Calculated properties

We ran DFT-r2SCAN on Sr3ZnSn3 (space group C2/m) and found that its shear modulus G is 26.9 GPa, its Young's modulus is 65.5 GPa, its ν is 0.22, its volumetric mass density is 5.20 g/cm³, its bulk modulus of elasticity is 38.8 GPa and its universal anisotropy is 0.11.
We ran DFT-r2SCAN on ZnSi64 (space group P-43m) and found that its shear modulus G is 58.6 GPa, its Young's modulus is 146 GPa, its ν is 0.24, its volumetric mass density is 2.38 g/cm³, its bulk modulus of elasticity is 94.6 GPa and its universal anisotropy is 0.24.
When Zr2CaN3 (space group Immm, No. 71) is calculated with DFT-r2SCAN, the shear modulus G is 51.7 GPa, the Young's modulus is 139 GPa, the ν is 0.34, the volumetric mass density is 5.06 g/cm³, the bulk modulus of elasticity is 140 GPa and the universal anisotropy is 13.
We ran DFT-r2SCAN on Na3NpO6H2 (space group Fdd2, No. 43) and found that its shear modulus G is 15.3 GPa, its Young's modulus is 40.8 GPa, its ν is 0.33, its volumetric mass density is 4.42 g/cm³, its bulk modulus of elasticity is 39.6 GPa and its universal anisotropy is 0.68.
When Al2Ca3 (space group C2/c, No. 15) is calculated with DFT-r2SCAN, the shear modulus G is 18.9 GPa, the Young's modulus is 47.8 GPa, the ν is 0.27, the volumetric mass density is 1.99 g/cm³, the bulk modulus of elasticity is 33.7 GPa and the universal anisotropy is 1.5. When Al2Ca3 (amorphous) is measured, the density is 1.96 g/cm³.
When TlBe2BO3F2 (space group R32, No. 155) is calculated with DFT-r2SCAN, the shear modulus G is 38.1 GPa, the Young's modulus is 94.2 GPa, the ν is 0.24, the volumetric mass density is 4.74 g/cm³, the bulk modulus of elasticity is 37.4 GPa and the universal anisotropy is 5.2.
We ran DFT-r2SCAN on Fe3ZnN (space group R-3m) and found that its shear modulus G is 76.8 GPa, its Young's modulus is 200 GPa, its ν is 0.30, its volumetric mass density is 7.38 g/cm³, its bulk modulus of elasticity is 166 GPa and its universal anisotropy is 0.13.
When AlFe5Mn2 (space group I4/mmm, No. 139) is calculated with DFT-r2SCAN, the shear modulus G is 58.9 GPa, the Young's modulus is 155 GPa, the ν is 0.32, the volumetric mass density is 6.94 g/cm³, the bulk modulus of elasticity is 143 GPa and the universal anisotropy is 6.8.